DFT results

transition-state theory on rev-vdW-DF2//r2SCAN+rVV10 run on amorphous SiO2 with 4.1 OH per nm², reaction [C2H5O]* + MoCl5 → Cl* + [C2H5O]MoCl4 at a full inhibitor layer of ethanol (bound by EtOH + OH* → C2H5O* + H2O; 3.4 per nm²), less one molecule per cell,, 1.45 nm² cell, gas at 10 Pa (remark: not checked against measurements; one patch of a glass that a learned potential made; the slab has a lower form; with estimated vibrations) finished: log10 of the rate constant from the adsorbed state in s⁻¹ at 400 °C = 2.6